DFT results

Pd4 Ti1 V1 (C2/m, no. 12) was studied in SevenNet-0 (machine-learned potential), where its volume equals 15.1 Å³/atom.
Within PBEsol, S_{At} in At6 Fr2 Li1 Y1 (Fm-3m, no. 225) (1 out of 24) is found to have a substitution energy of 1.36 eV.
Within r2SCAN+rVV10, a sheet of ordered In0.25Ga0.75Se (remark: doubtful) is found to have an ionization energy of 6.16 eV.
Within HSE06, Al8 N7 P1 (Cm, no. 8) is found to have a calculated widest gap near the Fermi level of 1.400 eV and a calculated gap between filled and empty levels of 1.400 eV.
Within PBEsol, Mn2 Ni4 Zn3(100) surface (C2/m, no. 12) (t_film = 11.2 Å) is found to have a density of states within about 0.2 eV of the Fermi level of 0.548 states/eV per atom, a spin polarisation near the Fermi level of -5.19 % and a largest spin moment on one atom of 3.742 μB.
Hg substituting for Al in ScAlTa2O8 (P2/m) (1 in 4) was studied in r2SCAN, where its net spin moment of the cell equals 1 μB and its largest spin moment on one atom equals 0.222 μB.
O3 Sn2 Sr1 (Cmcm, no. 63) was studied in HSE06, where its density equals 5.457 g/cm³, its mean distance to the nearest neighbour equals 2.153 Å, its lattice constant a equals 6.099 Å, its lattice constant b equals 9.589 Å, its lattice constant c equals 7.763 Å and its mean distance from Sr to its 5 nearest neighbours equals 2.577 Å.
Within PBEsol, V_{Si}⁰ in ordered Sn0.125Ge0.75Si0.125 (R3m, no. 160) (32-site supercell) is found to have a density of states within about 0.4 eV of the Fermi level of 0.177 states/eV per atom.
SrMg2PtGa (I4mm) was studied in SevenNet-0 (machine-learned potential), where its volume equals 23.7 Å³/atom.
Within r2SCAN, V_{Al}⁰ (5-fold site) in Ag1 Al6 Ca1 (P4/mmm, no. 123) (32-atom cell, chemical potentials of the pure elements) is found to have a defect formation energy of 1.12 eV.
Within r2SCAN, Ti_{Zr}⁰ (site 1 of 2) in C5 Mo1 Ti2 Zr2 (R3m, no. 160) (40-site supercell) is found to have a density of states within about 0.4 eV of the Fermi level of 0.234 states/eV per atom.
Within PBEsol, Al2 In1 N1 P2(100) surface (Imm2, no. 44) (t_film = 9.4 Å) is found to have a calculated band gap of 1.33 eV.
The (101) surface of PrFe2Si2 (I4/mmm) (3.6 Å film) was studied in PBEsol, where its surface energy equals 1.91 J/m2.
Al2 Cu1 Ni1(11-20) surface (R3m, no. 160) (t_film = 5.5 Å) was studied in SOGGA (remark: doubtful), where its density of states within about 0.2 eV of the Fermi level equals 0.691 states/eV per atom.
Within HSE06, Co1 Pd1 Si1(100) surface (P4/nmm, no. 129) (t_film = 7.0 Å) is found to have a density of states within about 0.2 eV of the Fermi level of 0.317 states/eV per atom.
Within HSE06, Pt3 Si1 (Pnma, no. 62) is found to have a calculated band gap of 0.00 eV.
pyrite-type SnN2(001) surface (t_film = 5.1 Å) was studied in HSE06, where its ionization energy equals 4.63 eV.
Within PBEsol, H6 Si1 Sr1 (R-3m, no. 166) is found to have a volume of 9.4 Å³/atom.
Within HSE06, O3 Sb1 Sr1 (C2/m, no. 12) is found to have a lattice constant a of 10.09 Å, a lattice constant b of 5.853 Å, a lattice constant c of 5.907 Å, a density of 5.977 g/cm³, a mean distance to the nearest neighbour of 2.127 Å and a β of the conventional cell of 124.9 °.
N1 Sc6 Sn2(111) surface (Fm-3m, no. 225) (t_film = 10.3 Å) was studied in HSE12, where its density of states within about 0.2 eV of the Fermi level equals 0.734 states/eV per atom.
A neutral Ga vacancy in YRu2Ga2B (P4/mmm) (24-atom cell, from the pure elements) was studied in r2SCAN, where its defect formation energy equals 2.52 eV.
Fe2 La1 Si1 (R-3m, no. 166) was studied in r2SCAN, where its volume equals 18.8 Å³/atom.
Within HSEsol, C1 Nb6 P2(110) surface (C2/m, no. 12) (t_film = 9.5 Å) is found to have a density of states within about 0.2 eV of the Fermi level of 0.529 states/eV per atom.
ordered Hf1.5Zr0.5Pd(110) surface (P4mm, no. 99) (t_film = 4.6 Å) was studied in HSE06, where its calculated band gap equals 0.00 eV.